Calculated properties

Formula & Symmetry & System & Functional & Remark & Result \\
\hline
monoclinic Mg$_{2}$Hg$_{3}$STe$_{4}$ & No. 8 & same cell size and shape as Mg$_{2}$Cd$_{3}$STe$_{4}$ & HSE06@PBE & - & calculated smallest valence-to-conduction band gap at the same k-point 0.933 eV \\
tetragonal LaTeCl & No. 129 & -3.6% strain applied along the [110] axis & PBEsol & - & calculated E$_{gap}$ 0.3 eV \\
tetragonal Ba$_{3}$ZrTi$_{2}$O$_{9}$ & No. 123 & -3.6% biaxial (001) strain at constant perpendicular cell length & WC & - & harmonic mean of the directional hole effective masses 1.087 m0 \\
SnSi5C6 & P3m1 & - & MACE-MPA-0 (machine-learned potential) & without LO-TO splitting & top zone-centre optical mode 842 1/cm \\
Nb5Al2C3 & R-3m & - & r2SCAN & - & near-Fermi-level density of states (DOS, window half-width ≈ 0.2 eV) 0.289 states/eV per atom \\
orthorhombic NiCuAl$_{2}$ & No. 44 & -0.5% strain applied along the [001] axis & PBEsol & - & volume 13 Å³ per atom \\
orthorhombic MoGa$_{4}$ & No. 71 & - & PET-OMat-S (machine-learned potential) & without LO-TO splitting & top zone-centre optical mode 293 1/cm \\
monoclinic Ti$_{3}$VB$_{4}$ & No. 6 & (001) in-plane biaxial strain of +2% & vdW-DF2 & - & near-Fermi-level density of states (DOS, window half-width ≈ 0.2 eV) 0.560 states/eV per atom; strain energy E$_{s}$ 12.24 meV atom⁻¹; mean biaxial stress (tension positive) 8.333 GPa \\